Computed values

Task: estimate the DFT-r2SCAN result for orthorhombic CaRhIr2B2 (space group Cmmm, #65).
Answer: ρ × λ (worst axis) 23.2 ×10⁻¹⁶ Ω m²

Q: What does DFT-r2SCAN give for monoclinic Ti2V (space group P21/m, #11)?
A: The ρ × λ (worst axis) is 17.8 ×10⁻¹⁶ Ω m².

Task: estimate the DFT-r2SCAN result for orthorhombic La11Pt4In9 (space group Cmmm, #65).
Answer: ρ × λ (worst axis) 70.3 ×10⁻¹⁶ Ω m²

Task: estimate the DFT-r2SCAN result for Hf2Ti4In2N (space group I4/mmm).
Answer: ρ × λ (worst axis) 31.1 ×10⁻¹⁶ Ω m²

Task: estimate the DFT-r2SCAN result for monoclinic Ca3Cu2In3 (space group C2/m, #12).
Answer: ρ × λ (worst axis) 22.7 ×10⁻¹⁶ Ω m²

Task: estimate the DFT-r2SCAN result for orthorhombic LaPd2Al4 (space group Pnma, #62).
Answer: ρ × λ (worst axis) 34.2 ×10⁻¹⁶ Ω m²

Q: What does DFT-r2SCAN give for La8Ir3PtAu4 (space group R-3m)?
A: The ρ × λ (worst axis) is 24.3 ×10⁻¹⁶ Ω m².

Q: What does DFT-r2SCAN give for orthorhombic HfMn2SiC (space group Cmcm, #63)?
A: The ρ × λ (worst axis) is 29.4 ×10⁻¹⁶ Ω m².

Q: What does DFT-r2SCAN give for monoclinic Zr2RhAu6 (space group C2/m, #12)?
A: The ρ × λ (worst axis) is 27.2 ×10⁻¹⁶ Ω m².

Q: What does DFT-r2SCAN give for monoclinic Au3Sn5Sb (space group P2/m, #10)?
A: The ρ × λ (worst axis) is 36.4 ×10⁻¹⁶ Ω m².

Q: What does DFT-r2SCAN give for monoclinic La6Cu2C (space group P21/c, #14)?
A: The ρ × λ (worst axis) is 41.6 ×10⁻¹⁶ Ω m².

Q: What does r²SCAN+rVV10 give for monoclinic PdSnTe4 (space group P2/m, #10)?
A: The ρ × λ (worst axis) is 21.7 ×10⁻¹⁶ Ω m².

Task: estimate the DFT-r2SCAN result for tetragonal HfNiAl2 (space group P4/mmm, #123).
Answer: ρ × λ (worst axis) 15.2 ×10⁻¹⁶ Ω m²

Task: estimate the DFT-r2SCAN result for tetragonal BiZr2O2 (space group I4/mmm, #139).
Answer: ρ × λ (worst axis) 58.7 ×10⁻¹⁶ Ω m²

Task: estimate the DFT-r2SCAN result for tetragonal MgCrRh6 (space group P4/mmm, #123).
Answer: ρ × λ (worst axis) 12.0 ×10⁻¹⁶ Ω m²

Q: What does DFT-r2SCAN give for Bi5Ga2O12 (space group C2/m)?
A: The ρ × λ (worst axis) is 165 ×10⁻¹⁶ Ω m² and the degree of spin polarization of the current is -83 %.

Task: estimate the DFT-r2SCAN result for trigonal Mg3Pd2Zn2Ga4 (space group P-3m1, #164).
Answer: ρ × λ (worst axis) 13.4 ×10⁻¹⁶ Ω m²

Task: estimate the DFT-r2SCAN result for tetragonal CaCuZnGa2 (space group I-4m2, #119).
Answer: ρ × λ (worst axis) 10.6 ×10⁻¹⁶ Ω m²

Q: What does DFT-r2SCAN give for tetragonal AgAuIn4 (space group P4/mmm, #123)?
A: The ρ × λ (worst axis) is 11.8 ×10⁻¹⁶ Ω m².

Task: estimate the DFT-r2SCAN result for Au8Sn3Bi3 (space group C2/m).
Answer: ρ × λ (worst axis) 34.8 ×10⁻¹⁶ Ω m²

Q: What does DFT-r2SCAN give for tetragonal Ni5InAl4 (space group P4/mmm, #123)?
A: The ρ × λ (worst axis) is 9.92 ×10⁻¹⁶ Ω m².

Q: What does DFT-r2SCAN give for orthorhombic BaSrPd3P3 (space group Immm, #71)?
A: The ρ × λ (worst axis) is 70.2 ×10⁻¹⁶ Ω m².

Task: estimate the DFT-r2SCAN result for hexagonal Y6IrSn2 (space group P-62m, #189).
Answer: ρ × λ (worst axis) 46.7 ×10⁻¹⁶ Ω m² and degree of spin polarization of the current 37 %

Q: What does DFT-r2SCAN give for tetragonal Hf2SiAs3 (space group P-4m2, #115)?
A: The ρ × λ (worst axis) is 68.6 ×10⁻¹⁶ Ω m².